According to DFT (r2SCAN), an O atom (bonded to 2 In and 1 Ga; 2.85 Å from the defect) at an O vacancy (charge +2; the missing O was bonded to 2 In and 1 Ga; nearest metals Ga at 2.0 Å, In at 2.3 Å, In at 2.5 Å, Ga at 2.7 Å and In at 3.0 Å) in amorphous oxide of In and Ga in the atomic ratio 2:1 (remark: not checked against measurements; a learned potential made the glass; without the cell's charged background, about 0.2 eV higher per unit of positive charge; with the core hole its sign may differ) has an initial-state O 1s binding-energy shift (relative to its element's mean in the defect-free film) of -0.08 eV and an initial-state O 1s binding-energy shift (relative to the same atom without the defect) of 0.14 eV. According to DFT (r2SCAN), an O atom (bonded to 1 Ga and 3 Zn; 3.11 Å from the defect) at interstitial H (charge +1; as a hydroxyl; nearest metals Ga at 2.4 Å, Zn at 2.5 Å, Zn at 2.5 Å, Zn at 2.7 Å and Zn at 2.7 Å) in amorphous oxide of Ga and Zn in the atomic ratio 1:2 (remark: not checked against measurements; a learned potential made the glass; includes a lasting rearrangement of the glass; without the cell's charged background, about 0.2 eV higher per unit of positive charge; with the core hole its sign may differ) has an initial-state O 1s binding-energy shift (relative to its element's mean in the defect-free film) of 0.72 eV and an initial-state O 1s binding-energy shift (relative to the same atom without the defect) of -0.05 eV. At the DFT (r2SCAN) level, an O atom (bonded to 3 In and 1 Ga; to 2 In and 1 Ga without the defect; 2.68 Å from the defect) at interstitial H (charge -1; as H on metal; nearest metals Ga at 1.5 Å, In at 2.3 Å, Ga at 3.2 Å, In at 3.3 Å and Ga at 3.3 Å) in amorphous oxide of In and Ga in the atomic ratio 1:1 (remark: not checked against measurements; a learned potential made the glass; usually not the lowest form at this charge; without the cell's charged background, about 0.2 eV higher per unit of positive charge; with the core hole its sign may differ) shows an initial-state O 1s binding-energy shift (relative to its element's mean in the defect-free film) of 0.11 eV and an initial-state O 1s binding-energy shift (relative to the same atom without the defect) of 0.38 eV. According to DFT (r2SCAN), an O atom (of a hydroxyl; neighbours Zn at 1.98 Å (which has 3 O), Zn at 2.02 Å (4 O), Zn at 2.34 Å (6 O); H at 1.002 Å; 1.0 Å from the defect) at interstitial H (charge -1; as a hydroxyl; nearest metals Zn at 2.4 Å, Zn at 2.5 Å, Zn at 2.7 Å, Zn at 2.8 Å and Zn at 2.8 Å) in amorphous oxide of In and Zn in the atomic ratio 1:5 (remark: not checked against measurements; a learned potential made the glass; it may ionize in a larger cell; metals trap two of the electrons, and in HSE06 such forms are almost never as stable as charge +1; without the cell's charged background, about 0.2 eV higher per unit of positive charge; with the core hole its sign may differ) has an initial-state O 1s binding-energy shift (relative to its element's mean in the defect-free film) of -0.07 eV and an initial-state O 1s binding-energy shift (relative to the same atom without the defect) of -0.20 eV. At the DFT (r2SCAN) level, an O atom (bonded to 1 Ga and 2 Zn; 3.07 Å from the defect) at an O vacancy (charge 0; the missing O was bonded to 2 Ga and 1 Zn; nearest metals Ga at 1.5 Å, Ga at 1.6 Å, Zn at 1.6 Å, Zn at 3.7 Å and Ga at 3.8 Å) in amorphous oxide of Ga and Zn in the atomic ratio 2:1 (remark: not checked against measurements; a learned potential made the glass; with the core hole its sign may differ) shows an initial-state O 1s binding-energy shift (relative to its element's mean in the defect-free film) of -0.27 eV and an initial-state O 1s binding-energy shift (relative to the same atom without the defect) of -0.13 eV. According to DFT (r2SCAN), an O atom (bonded to 1 In, 1 Ga and 1 Zn; 3.18 Å from the defect) at an O vacancy holding two H (charge 0; as two H on metals; the missing O was bonded to 3 In and 1 Ga; nearest metals Ga at 1.9 Å, In at 2.3 Å, In at 2.4 Å, In at 2.8 Å and Zn at 3.3 Å) in amorphous InGaZnO4 of low density (5.53 g/cm³) (remark: not checked against measurements; a learned potential made the glass; includes a lasting rearrangement of the glass; with the core hole its sign may differ) has an initial-state O 1s binding-energy shift (relative to its element's mean in the defect-free film) of -0.34 eV and an initial-state O 1s binding-energy shift (relative to the same atom without the defect) of -0.14 eV. According to DFT (r2SCAN), an O atom (bonded to 2 In and 1 Ga; to 3 In and 1 Ga without the defect; 3.27 Å from the defect) at an O vacancy (charge 0; the missing O was bonded to 4 In; nearest metals In at 1.7 Å, In at 2.1 Å, In at 2.1 Å, In at 2.3 Å and Ga at 3.3 Å) in amorphous mixed oxide of indium, gallium and zinc in the atomic proportions 3:2:1 (remark: not checked against measurements; a learned potential made the glass; with the core hole its sign may differ) has an initial-state O 1s binding-energy shift (relative to its element's mean in the defect-free film) of 0.29 eV and an initial-state O 1s binding-energy shift (relative to the same atom without the defect) of -0.01 eV. At the DFT (r2SCAN) level, an O atom (bonded to 2 Ga and 2 Zn; to 2 Ga and 1 Zn without the defect; 3.68 Å from the defect) at interstitial H (charge -1; as a hydroxyl; nearest metals Zn at 2.3 Å, Zn at 2.4 Å, Ga at 2.6 Å, Zn at 2.9 Å and Ga at 2.9 Å) in amorphous oxide of Ga and Zn in the atomic ratio 1:1 (remark: not checked against measurements; a learned potential made the glass; metals trap two of the electrons; includes a lasting rearrangement of the glass; without the cell's charged background, about 0.2 eV higher per unit of positive charge; with the core hole its sign may differ) shows an initial-state O 1s binding-energy shift (relative to its element's mean in the defect-free film) of 0.19 eV and an initial-state O 1s binding-energy shift (relative to the same atom without the defect) of 0.38 eV. At the DFT (r2SCAN) level, an O atom (bonded to 4 In; 3.26 Å from the defect) at interstitial H (charge -1; as a hydroxyl; nearest metals In at 2.7 Å, In at 2.8 Å, In at 2.9 Å, In at 3.2 Å and In at 3.7 Å) in amorphous In2O3 (remark: not checked against measurements; a learned potential made the glass; metals trap two of the electrons, and in HSE06 such forms are almost never as stable as charge +1; without the cell's charged background, about 0.2 eV higher per unit of positive charge; with the core hole its sign may differ) shows an initial-state O 1s binding-energy shift (relative to its element's mean in the defect-free film) of 0.59 eV and an initial-state O 1s binding-energy shift (relative to the same atom without the defect) of 0.21 eV. At the DFT (r2SCAN) level, an O atom (bonded to 3 In and 1 Ga; 1.95 Å from the defect) at an O vacancy (charge +2; the missing O was bonded to 3 In and 1 Ga; nearest metals In at 1.9 Å, In at 2.2 Å, Ga at 2.4 Å, In at 2.6 Å and In at 3.3 Å) in amorphous oxide of In and Ga in the atomic ratio 3:1 (remark: not checked against measurements; a learned potential made the glass; without the cell's charged background, about 0.2 eV higher per unit of positive charge; with the core hole its sign may differ) shows an initial-state O 1s binding-energy shift (relative to its element's mean in the defect-free film) of 0.48 eV and an initial-state O 1s binding-energy shift (relative to the same atom without the defect) of 0.69 eV. According to DFT (r2SCAN), an O atom (bonded to 1 Ga and 2 Zn; 1.84 Å from the defect) at interstitial H (charge -1; as a hydroxyl; nearest metals Ga at 2.3 Å, In at 2.8 Å, In at 2.8 Å, In at 2.9 Å and Ga at 2.9 Å) in amorphous mixed oxide of indium, gallium and zinc in the atomic proportions 2:3:1 (remark: not checked against measurements; a learned potential made the glass; metals trap two of the electrons, and in HSE06 such forms are almost never as stable as charge +1; includes a lasting rearrangement of the glass; without the cell's charged background, about 0.2 eV higher per unit of positive charge; with the core hole its sign may differ) has an initial-state O 1s binding-energy shift (relative to its element's mean in the defect-free film) of 0.12 eV and an initial-state O 1s binding-energy shift (relative to the same atom without the defect) of 0.18 eV. According to DFT (r2SCAN), an O atom (bonded to 1 In, 1 Ga and 1 Zn; 3.09 Å from the defect) at an O vacancy with one H 3.4 Å away (charge -1; as H on metal; the missing O was bonded to 1 Ga and 3 Zn; the metals nearest to the vacant site are Zn at 1.5 Å, Ga at 1.6 Å, Zn at 2.8 Å, Zn at 3.3 Å and Zn at 3.4 Å) in amorphous mixed oxide of indium, gallium and zinc in the atomic proportions 1:1:2 (remark: not checked against measurements; a learned potential made the glass; metals trap two of the electrons, and in HSE06 such forms are almost never as stable as charge +1; without the cell's charged background, about 0.2 eV higher per unit of positive charge; with the core hole its sign may differ) has an initial-state O 1s binding-energy shift (relative to its element's mean in the defect-free film) of -0.04 eV and an initial-state O 1s binding-energy shift (relative to the same atom without the defect) of 0.05 eV.